r2SCAN on HSE06 geometries predicts that a gallium–sulfur defect pair (Ga_Si–S_C) in 4H-SiC (4H polytype, charge 0, spin 1/2, on the hexagonal site of C and the hexagonal site of Si, about C1 symmetry, nucleus: C with 4 Si at 1.87 to 1.90 Å, 4.52 Å from the atom with the most spin) (remark: may not be the lowest state of this charge; the cell is far too small for this state; sensitive to the k-mesh; rough, as it's sensitive to the k-mesh; in a test radical the isotropic part was over 25% off the all-electron value) has an A_iso(¹³C) of 34.6 MHz and a dipolar ¹³C hyperfine coupling constant T (A∥ = a_iso + 2T) of 0.61 MHz. PBEsol on HSE06 geometries predicts that a substitutional zinc impurity (Zn_C) in diamond (C) (charge 0, spin 1, about C2v symmetry, nucleus: C with 3 C at 1.48 to 1.51 Å and 1 Zn at 1.78 Å, 2.94 Å from the atom with the most spin, mean of 2 alike) has an A_iso(¹³C) of 4.06 MHz, a dipolar ¹³C hyperfine coupling constant T (A∥ = a_iso + 2T) of 7.26 MHz and a N↑ − N↓ in the atom's Voronoi cell of 0.124 electrons.